According to r2SCAN+SOC, Al3Pd2PtZr3 (P-62m, no. 189) has an E_f of -0.9 eV atom⁻¹.